First-principles data

inverse spinel Mg2SnO4 (Imma) by PBE0 => theoretical smallest direct gap 5.202 eV
orthorhombic Pb2 S3 Zn1 (Cmcm) by r2SCAN => theoretical smallest direct gap 1.474 eV